Computed values

Q: What does r2SCAN give for Sr2Zn3Al4Sn in P-4m2?
A: The CIELAB lightness is 81, the a* coordinate in CIELAB color space is 2, the CIE 1976 b* coordinate is -3 and the chroma in the CIE L*a*b* colour space is 4.

Task: estimate the r2SCAN result for V3C2P in P63/mmc, No. 194.
Answer: CIELAB lightness 77, a* coordinate in CIELAB color space 7, CIE 1976 b* coordinate 5 and chroma in the CIE L*a*b* colour space 8

Q: What does r2SCAN give for BaZn2GaAl in I-4m2?
A: The CIELAB lightness is 79, the a* coordinate in CIELAB color space is 4, the CIE 1976 b* coordinate is -2 and the chroma in the CIE L*a*b* colour space is 4.

Task: estimate the r2SCAN result for intermetallic LaPtSn3 in P21/m, No. 11.
Answer: CIELAB lightness 82, a* coordinate in CIELAB color space -1, CIE 1976 b* coordinate 1 and chroma in the CIE L*a*b* colour space 2

Task: estimate the r2SCAN result for Pd4Ga in Fdd2.
Answer: CIELAB lightness 82, a* coordinate in CIELAB color space 0.00, CIE 1976 b* coordinate 2 and chroma in the CIE L*a*b* colour space 2

Task: estimate the r2SCAN result for intermetallic Rh2MnAl in Fm-3m, No. 225.
Answer: CIELAB lightness 76, a* coordinate in CIELAB color space 0.00, CIE 1976 b* coordinate 1 and chroma in the CIE L*a*b* colour space 1

Q: What does r2SCAN give for intermetallic Li3Zn2Sn4 in P63/mmc, No. 194?
A: The CIELAB lightness is 76, the a* coordinate in CIELAB color space is -4, the CIE 1976 b* coordinate is -2 and the chroma in the CIE L*a*b* colour space is 5.

Q: What does r2SCAN give for VTiGeC in P-3m1, No. 164?
A: The CIELAB lightness is 74, the a* coordinate in CIELAB color space is 3, the CIE 1976 b* coordinate is 0.00 and the chroma in the CIE L*a*b* colour space is 3.

Task: estimate the r2SCAN result for barium gold aluminum germanide (Ba2Au3AlGe4) in P-4m2, No. 115.
Answer: CIELAB lightness 76, a* coordinate in CIELAB color space -1, CIE 1976 b* coordinate 0.00 and chroma in the CIE L*a*b* colour space 1

Task: estimate the r2SCAN result for iron titanium silicide (Fe2TiSi) in P4/mmm, No. 123.
Answer: CIELAB lightness 78, a* coordinate in CIELAB color space 1, CIE 1976 b* coordinate -5 and chroma in the CIE L*a*b* colour space 5

Task: estimate the r2SCAN result for Zr2IrZn6 in P-3m1.
Answer: CIELAB lightness 78, a* coordinate in CIELAB color space 0.00, CIE 1976 b* coordinate 1 and chroma in the CIE L*a*b* colour space 1

Task: estimate the r2SCAN result for intermetallic YPdGa2 in Cmcm, No. 63.
Answer: CIELAB lightness 77, a* coordinate in CIELAB color space 0.00, CIE 1976 b* coordinate 4 and chroma in the CIE L*a*b* colour space 4